formula, case, method, remark, effective number of nearest neighbors around Sn, maximum displacement of tin atoms from their ideal sites [Å], maximum displacement of oxygen atoms from their ideal sites [Å]
rutile TiO2 with 1 Sn for Ti in 8 formula units, "(110) film at -2% biaxial strain, space group C2/m", r²SCAN+rVV10, not checked against measurements, 6, 0.00, 0.10